Simulation summary

Formula, Case, Method, Remark, Initial-state Bader charge of Al (no core hole) [e], "Final-state partial charge on Al from Bader analysis, including the charge of the core hole [e]"
bare AlN(10-10), "surface Al atom (bonded to 3 N, and to Si of the adsorbate; 0.1 Å above the adsorbate-free surface's top heavy atom) beside the adsorbed product of the step Si2Cl6 → SiCl3* + SiCl3* (SiCl3 = trichlorosilyl), coverage 1.08 per nm²", r²SCAN on r²SCAN+rVV10 geometries, the product may have lower forms, 2.32, 2.11
clean α-Al₂O₃(0001), "surface Al atom (bonded to 3 O, and to N of the adsorbate; 0.3 Å above the adsorbate-free surface's top heavy atom) beside intact adsorbed SiH2(NMe2)2, areal coverage of 0.73 per square nanometer", r²SCAN on r²SCAN+rVV10 geometries, "partly dissociated, with a bond stretched by over 18%; a bond of the surface opens", 2.46, 2.93
bare Al(111), "surface Al atom (bonded to 8 Al, and to O of the adsorbate; 0.3 Å above the adsorbate-free surface's top heavy atom; one of 2 alike) beside the adsorbed product of the step Cu(acac)2 → Cu(acac)* + acac*, coverage 0.91 per nm²", r²SCAN on r²SCAN+rVV10 geometries, the product may have lower forms, 0.74, -0.49